According to r2SCAN, a (0001)-oriented hexagonal Pt3Pd surface in P6_3/mmc (d_slab = 4.6 Å) has a calculated band gap of 0.00 eV.
At the HSE06 level, a (101)-oriented tetragonal Ti4CuBi2 surface in I4/mcm (d_slab = 10.9 Å) shows a work function of 3.72 eV.
At the r2SCAN level, tetragonal Ru5Co3Ge2Si6 in P4mm (remark: doubtful) shows a shear modulus (Hill average) of 88.92 GPa, a Young's modulus (Hill average) of 237.7 GPa, an elastic constant C11 of 436.7 GPa, an elastic constant C12 of 131.2 GPa, an elastic constant C13 of 167.6 GPa and an elastic constant C33 of 373.6 GPa.
At the PET-OMAD-S (machine-learned potential) level, the point defect H_i^{0} in cubic Cu7Al in Fm-3m (Al-rich case, periodic cell with 32 atoms) shows a formation energy of 0.26 eV.
At the SevenNet-0 (machine-learned potential) level, the point defect V_H^{0} (2-fold site) in tetragonal Ba2CdH6 in I4/mmm (36-atom cell, μi = μi(pure element)) shows a formation energy of -0.34 eV.
According to r²SCAN+rVV10, tetragonal GeSi2 in I4_1/amd has a volume of 20.8 Å³/atom.
According to HSE06, a (010)-oriented monoclinic Cd3ZnS3Te surface in Cm (d_slab = 8.3 Å) has an ionization potential of 6.37 eV.
According to LDA, a (10-10)-oriented trigonal Zr6CO2 surface in P-31m (d_slab = 9.7 Å) has a calculated band gap of 0.00 eV.
According to HSE06, the point defect V_Pt^{0} (site 1 of 4) in tetragonal YZr2Pt9 in P4/mmm (24-atom cell, μi = μi(pure element)) (remark: doubtful: it includes the strain energy of another functional's geometry) has a formation energy of 2.18 eV.
At the vdW-DF level, the point defect Ir_i^{0} in rhombohedral Y4RuIr2 in R-3m (28 atoms/cell) shows a density of states within about 0.4 eV of the Fermi level of 0.485 states/eV per atom.
At the r2SCAN level, Cu substituting for Mn (5-fold site) in Mn4N3 in I4/mmm (1 in 20) shows a density of states within about 0.4 eV of the Fermi level of 0.345 states/eV per atom, a spin polarisation near the Fermi level of -47.56 %, a net spin moment of the cell of 1.208 μB and a largest spin moment on one atom of 3.506 μB.
According to PBEsol, the (110) surface of MgCoAs in Pnma (10.1 Å film) has a magnetic moment of 0.07 μB/atom.
According to HSE06, the point defect As_S^{0} (site 1 of 2) in rhombohedral Y8As3PS4 in R-3m (32-atom cell, μi = μi(pure element)) (remark: doubtful: it includes the strain energy of another functional's geometry) has a formation energy of 0.70 eV.
At the PET-OMat-S (machine-learned potential) level, orthorhombic MnNiGe in Pnma shows a formation energy of -0.26 eV/atom.
According to mBEEF, the point defect Pd_Al^{0} in tetragonal Mg5PdAl in P4/mmm (56-atom cell, μi = μi(pure element)) (remark: doubtful: it includes the strain energy of another functional's geometry) has a formation energy of -1.58 eV.
At the HSE06 level, a (10-11)-oriented rhombohedral InAu3Sn3 surface in R-3 (d_slab = 13.1 Å) shows a calculated band gap of 0.00 eV.
According to HSEsol, a (100)-oriented tetragonal Ni6SnTeSe surface in I4mm (d_slab = 7.4 Å) (remark: doubtful: it includes the strain energy of another functional's geometry) has a surface energy of 1.40 J/m2.
According to HSE06, a (110)-oriented monoclinic PdAg4Sn surface in C2/m (d_slab = 7.6 Å) has a density of states within about 0.2 eV of the Fermi level of 0.306 states/eV per atom.
According to SevenNet-l3i5 (machine-learned potential), tetragonal Ti4Cr3N7 in I4mm (remark: not the ground state) has a formation energy of -1.21 eV/atom.
According to PBEsol, a (110)-oriented tetragonal TiTa4Mo5 surface in P4/mmm (d_slab = 6.8 Å) (remark: doubtful) has a density of states within about 0.2 eV of the Fermi level of 1.012 states/eV per atom.
At the r2SCAN level, orthorhombic SrAuAg in Pnma (remark: doubtful) shows a density of states within about 0.4 eV of the Fermi level of 0.354 states/eV per atom.
At the HSE06 level, a (11-20)-oriented trigonal BaAlSnH surface in P3m1 (d_slab = 6.9 Å) shows a distance between the film's outermost nuclei of 6.587 Å and a shortest distance between two atoms of 1.653 Å.
According to r2SCAN, Pt substituting for Fe (site 2 of 4) in Sc3Fe8Ga in R3m (4.17% Pt) has a density of states within about 0.4 eV of the Fermi level of 0.660 states/eV per atom, a spin polarisation near the Fermi level of -25.33 %, a net spin moment of the cell of 42.6 μB and a largest spin moment on one atom of 2.317 μB.
According to HSE06, a (11-20)-oriented hexagonal MoNiCu surface in P-6m2 (d_slab = 4.1 Å) has a density of states within about 0.2 eV of the Fermi level of 0.891 states/eV per atom.
According to PET-MAD-S 1.6 (machine-learned potential), orthorhombic Li3BrI2 in Imm2 has a bulk modulus of 17 GPa.
According to r2SCAN, a (11-20)-oriented trigonal HfTi2SiC4 surface in P3m1 (d_slab = 6.7 Å) has an ionization potential of 4.05 eV.
According to r2SCAN, the point defect V_Nb^{0} in rhombohedral Ti3Nb2Al2C3 in R-3m (40 atoms/cell) has a density of states within about 0.4 eV of the Fermi level of 0.379 states/eV per atom.
At the r2SCAN level, a (100)-oriented monoclinic AgAl surface in C2/m (d_slab = 8.2 Å) (remark: doubtful) shows a density of states within about 0.2 eV of the Fermi level of 0.294 states/eV per atom.
At the r²SCAN+SOC level, the point defect Al_Ga^{0} (site 4 of 4) in monoclinic Ga2Al2N3As in Cm (32 atoms/cell) shows a density of states within about 0.4 eV of the Fermi level of 0.040 states/eV per atom.
According to PBEsol+DMFT, the point defect V_Co^{0} in tetragonal Zr2CoZn in P4/mmm (32 atoms/cell) has a largest lasting moment of a d shell in the paramagnet of 0.683 μB and a largest instantaneous moment of a d shell of 1.563 μB.
According to PET-OMat-S (machine-learned potential), Sc4CoNi3 in P4/mmm has a bulk modulus of 107 GPa.
According to r²SCAN+D3(BJ), the point defect Cl_S (3-fold site) in monoclinic Ba2LaCu5S6 in C2/m (substituted fraction x = 1/12) has a substitution energy of 0.68 eV.